Task: estimate the HSE06 hybrid DFT result for the O(i)-H(i) associate in monoclinic hafnium dioxide (net spin moment: 1 μB for charge -2, 0 μB for charge -3, metastable defect configuration for charge -2) (remark: one charge is never the lowest (negative U); the pair isn't bound at some charges).
Answer: mass-weighted displacement ΔQ between the charge states (-2/-3) 3.06 amu^½ Å and largest displacement of an atom between the charge states (-2/-3) 0.42 Å

Task: estimate the HSE06 hybrid DFT result for Pd(Al) in aluminium nitride (net magnetization 2 μB (q = -1), 1 μB (q = -2)).
Answer: mass-weighted displacement ΔQ between the charge states (-1/-2) 1.44 amu^½ Å and largest displacement of an atom between the charge states (-1/-2) 0.11 Å

Q: What does HSE06 hybrid DFT give for Al on C's site next to a vacancy of C in C in Fd-3m (net spin 1 μB at charge -2 and 0 μB at charge -3) (remark: an unsure charge correction)?
A: The mass-weighted displacement ΔQ between the charge states (-2/-3) is 0.24 amu^½ Å and the largest displacement of an atom between the charge states (-2/-3) is 0.02 Å.

Q: What does HSE06 hybrid DFT give for an interface-adjacent H interstitial in the HfO2/GaN(0001) heterostructure (a-HfO2/GaN(0001) (Ga face) interface 1, 1.3 Å into the a-HfO2, 1 O bonded at q = +1, 2 Hf bonded at q = -1) (remark: one site in one model; a metastable level; includes a wider rearrangement of the stack; the H stays a proton, with its electrons on the stack's own atoms; not converged with the cell's size; this method missed its lab check; includes rebonding)?
A: The mass-weighted displacement ΔQ between the charge states (0/-1) is 40.7 amu^½ Å.

Q: What does HSE06 hybrid DFT give for the H(i)-Y(Zr) associate in ordered Hf0.5Zr0.5O2 in Pc, #7 (net magnetization 0 μB (q = 0), 1 μB (q = -1)) (remark: one charge is never the lowest (negative U))?
A: The mass-weighted displacement ΔQ between the charge states (0/-1) is 2.00 amu^½ Å and the largest displacement of an atom between the charge states (0/-1) is 0.44 Å.

Task: estimate the HSE06 hybrid DFT result for the V(O)-Sn(Ga) associate in monoclinic gallia (Ga site with 6 O at avg. 2.00 Å and O site with 4 Ga at avg. 2.01 Å, spin moment 1 μB for charge +2 and 0 μB for charge +1, metastable state at charges +2 and +1) (remark: one charge is never the lowest (negative U); the pair isn't bound at some charges).
Answer: mass-weighted displacement ΔQ between the charge states (+2/+1) 4.24 amu^½ Å and largest displacement of an atom between the charge states (+2/+1) 0.34 Å

Task: estimate the r2SCAN meta-GGA result for the H(i)-N(O) associate in indium gallium zinc oxide in P2/m, #10 (ordered cation arrangement, at the O site with 2 Ga and 2 Zn nearest neighbours, mean distance 2.03 Å, net magnetization 1 μB in charge state +3 and 0 μB in charge state +2, metastable structure in charge state +2) (remark: one charge is never the lowest (negative U); the pair isn't bound at some charges; one charge would lose its carrier to a band).
Answer: mass-weighted displacement ΔQ between the charge states (+3/+2) 3.14 amu^½ Å and largest displacement of an atom between the charge states (+3/+2) 0.24 Å

Task: estimate the HSE06 hybrid DFT result for Te(O) in zinc(II) oxide (net magnetization 0 μB (q = +2), 1 μB (q = +1)).
Answer: mass-weighted displacement ΔQ between the charge states (+2/+1) 7.85 amu^½ Å and largest displacement of an atom between the charge states (+2/+1) 0.84 Å

Task: estimate the HSE06 hybrid DFT result for a near-interface Ga vacancy, Al2O3 on As-terminated (001) In0.5Ga0.5As (5.4 Å deep in In0.5Ga0.5As at the lower interface 2, As-terminated In0.5Ga0.5As(001)/Al2O3, 4 As neighbours) (remark: one site in one model; one charge is only metastable; the defect moves or rebonds away from this site; includes a wider rearrangement of the stack; this method missed its lab check; includes rebonding).
Answer: mass-weighted displacement ΔQ between the charge states (-1/-3) 33.9 amu^½ Å

Q: What does r2SCAN meta-GGA give for the Si(Ga)-Ca(Ga) associate in gallium(III) nitride (net magnetization 1 μB (q = +1), 0 μB (q = 0)) (remark: one charge would lose its carrier to a band)?
A: The mass-weighted displacement ΔQ between the charge states (+1/0) is 0.94 amu^½ Å and the largest displacement of an atom between the charge states (+1/0) is 0.08 Å.

Q: What does HSE06 hybrid DFT give for the F(i)-C(Si) associate in quartz (silicon dioxide) in P3221, #154 (net magnetization 0 μB (q = +1), 1 μB (q = 0)) (remark: the same atoms are lower as another defect; it has rearranged away from the named sites)?
A: The mass-weighted displacement ΔQ between the charge states (+1/0) is 11.51 amu^½ Å and the largest displacement of an atom between the charge states (+1/0) is 1.51 Å.

Task: estimate the HSE06 hybrid DFT result for an O vacancy near the interface of HfO2/SiO2 on Si(001) (model 2) (second SiO2/HfO2 interface (3), 0.1 Å into the amorphous SiO2, mixed site with 1 Hf and 1 Si bonds) (remark: one site in one model; a nearby site is lower; a lower state of another sort isn't counted; includes a wider rearrangement of the stack; not converged with the cell's size; this method missed its lab check; includes rebonding).
Answer: mass-weighted displacement ΔQ between the charge states (+2/0) 27.1 amu^½ Å

Q: What does DD-r2SCAN give for Nb(In) in indium(III) phosphide (net magnetization 0 μB (q = +2), 1 μB (q = +1))?
A: The mass-weighted displacement ΔQ between the charge states (+2/+1) is 1.46 amu^½ Å and the largest displacement of an atom between the charge states (+2/+1) is 0.05 Å.

Q: What does r2SCAN meta-GGA give for the C(i)-Al(Si) associate in elemental silicon (net spin moment: 0 μB for charge +1, 1 μB for charge 0, metastable defect configuration for charge +1) (remark: the same atoms are lower as another defect; one charge would lose its carrier to a band)?
A: The mass-weighted displacement ΔQ between the charge states (+1/0) is 1.02 amu^½ Å and the largest displacement of an atom between the charge states (+1/0) is 0.12 Å.

Task: estimate the DD-r2SCAN result for Zn(Si) in zinc-blende Si0.5Ge0.5 (ordered alloy, total magnetic moment 2 μB for q = 0 and 1 μB for q = -1) (remark: the spin is unsure; depends on the cell's size).
Answer: mass-weighted displacement ΔQ between the charge states (0/-1) 1.04 amu^½ Å and largest displacement of an atom between the charge states (0/-1) 0.05 Å

Q: What does DD-r2SCAN give for V(Zn) in zinc-blende ZnS (net magnetization 1 μB (q = +1), 0 μB (q = 0))?
A: The mass-weighted displacement ΔQ between the charge states (+1/0) is 3.43 amu^½ Å and the largest displacement of an atom between the charge states (+1/0) is 0.28 Å.

Task: estimate the HSE06 hybrid DFT result for Ag on Ge's site in rutile GeO2 in P42/mnm (net spin 0 μB at charge +1 and 1 μB at charge 0, in a metastable form at charge +1).
Answer: mass-weighted displacement ΔQ between the charge states (+1/0) 1.09 amu^½ Å and largest displacement of an atom between the charge states (+1/0) 0.11 Å

Task: estimate the HSE06 hybrid DFT result for the V(O)-V(In) associate in bixbyite indium sesquioxide in Ia-3, #206 (on In bonded to 6 O at 2.19 Å on average, magnetization 1 μB per cell at charge +2 and 0 μB per cell at charge +1) (remark: one charge is never the lowest (negative U)).
Answer: mass-weighted displacement ΔQ between the charge states (+2/+1) 3.42 amu^½ Å and largest displacement of an atom between the charge states (+2/+1) 0.13 Å

Task: estimate the r2SCAN meta-GGA result for Zr(Sc) in cubic scandium(III) oxide (on Sc bonded to 6 O at 2.12 Å on average, magnetization 0 μB per cell at charge +1 and 1 μB per cell at charge 0) (remark: one charge is never the lowest (negative U)).
Answer: mass-weighted displacement ΔQ between the charge states (+1/0) 2.24 amu^½ Å and largest displacement of an atom between the charge states (+1/0) 0.15 Å

Q: What does r2SCAN meta-GGA give for Cl(O) in m-zirconium oxide (on O bonded to 3 Zr at 2.09 Å on average, magnetization 1 μB per cell at charge 0 and 0 μB per cell at charge -1) (remark: one charge would lose its carrier to a band)?
A: The mass-weighted displacement ΔQ between the charge states (0/-1) is 0.82 amu^½ Å and the largest displacement of an atom between the charge states (0/-1) is 0.08 Å.

Task: estimate the HISS result for Mg(Ti) in tetragonal strontium titanium oxide in I4/mcm, #140 (net magnetization 1 μB (q = -1), 0 μB (q = -2)) (remark: one charge is never the lowest (negative U); depends on the cell's size; may include a distortion of the host itself).
Answer: mass-weighted displacement ΔQ between the charge states (-1/-2) 3.03 amu^½ Å and largest displacement of an atom between the charge states (-1/-2) 0.21 Å

Task: estimate the DD-r2SCAN result for F on O's site in wurtzite BeO in P63mc (net spin 1 μB at charge -2 and 0 μB at charge -3, in a metastable form at charge -3) (remark: one charge is never the lowest (negative U)).
Answer: mass-weighted displacement ΔQ between the charge states (-2/-3) 2.89 amu^½ Å and largest displacement of an atom between the charge states (-2/-3) 0.47 Å

Task: estimate the HSE06 hybrid DFT result for an N vacancy near the interface of SiO2 on Si3N4 (model 2) (a-Si3N4 side, 2.2 Å from interface 2, site with 3 Si nearest neighbors) (remark: one site in one model; not converged with the cell's size; this method missed its lab check; includes rebonding).
Answer: mass-weighted displacement ΔQ between the charge states (+3/+1) 9.6 amu^½ Å

Q: What does HSE06 hybrid DFT give for an interface-adjacent O interstitial in the Al2SiO5/GaN(0001) heterostructure (1.3 Å into amorphous Al2SiO5 from interface 2 (N face, (000-1), of GaN against Al2SiO5), bonded to 2 Al + 1 Si at charge +2 and to 3 Al at charge -2) (remark: one site in one model; a metastable level; the defect moves or rebonds away from this site; its depth differs with its charge; this method missed its lab check; includes rebonding)?
A: The mass-weighted displacement ΔQ between the charge states (0/-1) is 18.6 amu^½ Å.